Compound & Symmetry & System & Theory & Remark & Highest optical phonon frequency at Γ [1/cm] \\
\hline
Al$_{4}$AsSb$_{3}$ & P3m1, No. 156 & - & DFT (PBEsol) & without LO-TO splitting & 351 \\
PbSnSSe & R3m & +1.6% uniaxial strain along [1-100] & r2SCAN meta-GGA & doubtful: the cells may differ in a second way, such as a distortion that only some of them made, so their differences needn't come from the stated change; without LO-TO splitting & 231 \\
NbTa$_{2}$C$_{2}$ & R$\bar{3}$m, No. 166 & - & r2SCAN meta-GGA & without LO-TO splitting & 631 \\
FeMn$_{3}$B$_{2}$ & Fmm2, No. 42 & (001)-plane biaxial strain: +2% & r2SCAN meta-GGA & without LO-TO splitting & 626 \\